Computed values

PBEsol run on tetragonal TiTaCd₂ (P4/mmm) (remark: without LO-TO splitting) finished: ω_max(Γ) = 217 cm^-1
HSE06 run on tetragonal AgCuIn₂Te₄ (I4̄) finished: calculated smallest valence-to-conduction band gap at the same k-point = 0.990 eV
r²SCAN run on tetragonal CaAgSiGe₂ (I4mm) finished: V/N = 20.1 Å³/atom
rSCAN run on orthorhombic Al₃P₂As (C222), at 3 GPa finished: calculated bandgap energy = 1.62 eV
LDA run on Au2CaGeSe2Te2 (C2) finished: average electron effective mass = 0.38 m_0
PBEsol run on tetragonal V₃Cu₂ (I4/mmm) finished: basal-plane ρλ = 8.220 10⁻¹⁶ Ω m², ρ_0λ along c = 16.80 10⁻¹⁶ Ω m², ν (Hill average) = 0.330, longitudinal sound velocity v_l (polycrystalline) = 6.185 km/s, speed of sound (shear waves, polycrystal) = 3.116 km/s, Debye temperature Θ_D from the average sound velocity = 450.2 K
GW (G0W0@r2SCAN) run on monoclinic As₂SSe₂ (C2/m) finished: calculated smallest valence-to-conduction band gap at the same k-point = 1.241 eV
PBEsol run on B2 ruthenium monosilicide, -2.4% uniaxial strain along [111] finished: lowest zone-center optical phonon frequency (negative if imaginary) = 217.8 cm^-1